Zr2TaRu6Al3 (Cmmm) by GGA-PBEsol -> DOS within ~0.4 eV of EF 0.447 states/eV per atom, G_VRH 95.56 GPa, Young's modulus (Voigt–Reuss–Hill average) 250.4 GPa, isotropic Poisson ratio (VRH) 0.310, longitudinal acoustic velocity (polycrystalline average) 5.956 km/s, aggregate shear-wave velocity VS 3.124 km/s
Ca2LaInO (P4/mmm) by r²SCAN -> DOS within ~0.4 eV of EF 0.234 states/eV per atom, highest Γ-point phonon frequency of the simulation cell 313.1 cm⁻¹
Ta10CoCu (C2/m) by r²SCAN -> DOS within ~0.4 eV of EF 0.684 states/eV per atom, spin polarization near EF 0.50 %, highest Γ-point phonon frequency of the simulation cell 206.8 cm⁻¹, maximum atom-resolved spin moment 1.464 μB, E_mix (ref. Ta5Cu and Ta5Co, both Cmmm) -2.732 meV per atom
NiPtAu8 (P4/m) by vdW-DF (remark: doubtful: the average over energy may be far from the value at the Fermi level itself, and can even change the other way) -> DOS within ~0.4 eV of EF 0.688 states/eV per atom
C5Ge4Si3 (P3m1) by GGA-PBEsol -> DOS within ~0.4 eV of EF 0.192 states/eV per atom
Ta4NbV2 (Cmmm) by HSE (remark: doubtful: the k-mesh, or the interpolation on it, may be too coarse) -> DOS within ~0.4 eV of EF 0.629 states/eV per atom
In2CuGa3O6 (C2/m), +3% (001) biaxial strain by N12 -> DOS within ~0.4 eV of EF 0.210 states/eV per atom
CoPtSi4 (P4/mmm) by HISS (remark: doubtful) -> DOS within ~0.4 eV of EF 0.200 states/eV per atom